First-principles data

r2SCAN predicts that Sr7Ru4O19 (C2/m, monoclinic) has a nearest-neighbour Ru–O distance of 1.80 Å and a nearest-neighbour Sr–O distance of 2.50 Å. r2SCAN+rVV10 predicts that Sb2OSe2 (C2/m, monoclinic) has a highest phonon frequency ω_max of 628 cm^-1, a highest longitudinal-optic mode frequency at the Brillouin zone centre of 620 cm^-1, a DOS-weighted average phonon frequency ωav of 180 cm^-1, a θD (from mean phonon frequency) of 346 K, a largest gap in the phonon spectrum of 0 cm^-1 and a zero-point energy of 33.5 meV atom⁻¹. r2SCAN gives Cu13Ge3WS16 (P-43n, cubic) (300 K) a cutoff frequency for 50% of the phonon heat transport in 100 nm grains of 41 cm^-1 and a cutoff frequency for 90% of the phonon heat transport in 100 nm grains of 60 cm^-1. HSE06 predicts that the inner-shell 3d5/2 electrons of Sn atoms in strontium orthostannate (Cmce, orthorhombic) has a core-electron binding energy (CEBE) measured from the VB top of 480.63 eV. HSE06 + spin-orbit coupling gives holes in Ba2Nb2O7 (C2/m, monoclinic) a Seebeck coefficient (1e+18 cm⁻³ doping, 300 K) of 685 μV/K, a Seebeck coefficient (1e+19 cm⁻³ doping, 300 K) of 487 μV/K, a Seebeck coefficient (1e+20 cm⁻³ doping, 300 K) of 291 μV/K and a Seebeck coefficient (1e+21 cm⁻³ doping, 300 K) of 110 μV/K. HSE06 + spin-orbit coupling predicts that holes in tungsten diselenide (P-6m2, hexagonal) has a Seebeck coefficient (1e+18 cm⁻³ doping, 300 K) of 526 μV/K, a Seebeck coefficient (1e+19 cm⁻³ doping, 300 K) of 330 μV/K, a Seebeck coefficient (1e+20 cm⁻³ doping, 300 K) of 148 μV/K and a Seebeck coefficient (1e+21 cm⁻³ doping, 300 K) of 34 μV/K. r2SCAN and HSE06 predicts that PdPtTeO6 (P-31c, trigonal) has a strongest IR peak position of 534 cm^-1, a band strength A of the most intense IR absorption of 2526 km/mol, an IR intensity summed over all modes of 4785 km/mol and a maximum polar LO phonon wavenumber of 666 cm^-1. r2SCAN + spin-orbit coupling gives holes in Ag3TaTe2Se2 (Cmm2) a peak thermoelectric power factor per relaxation time at 300 K of 7.0 ×10¹⁰ W/(m K² s), a peak thermoelectric power factor per relaxation time at 600 K of 21 ×10¹⁰ W/(m K² s) and a peak thermoelectric power factor per relaxation time at 900 K of 34 ×10¹⁰ W/(m K² s).